Formula  Space group  Case  Method  Surface energy [J m⁻²]
V2PdAu2  C2/m  (31-2) surface  r2SCAN  1.8
Ba3Mn2As2Te2  I4/mmm  (109) surface  r2SCAN  0.5
Cr2Mn2Ir3Pt  P-4m2  (112) face  r2SCAN  2.2
LiGaGeSiN4  I-4  (100) face  r2SCAN  2.9